{"formula": "adsorbate-free Ir(111)", "case": "surface Ir atom (bonded to 9 Ir, and to Hf of the adsorbate; level with the adsorbate-free surface's top heavy atom; one of 2 alike) beside the adsorbed product of the step HfCl4 → HfCl3* + Cl*, coverage 0.98 per nm²", "xc": "r²SCAN on r²SCAN+rVV10 geometries", "remark": "the product may have lower forms", "Ir Bader charge (ground state) [e]": -0.24, "Bader charge of Ir with the core hole (hole charge included) [e]": -0.37, "spread of the Ir 4f7/2 initial-state shifts across like atoms (highest minus lowest) [eV]": 0.06}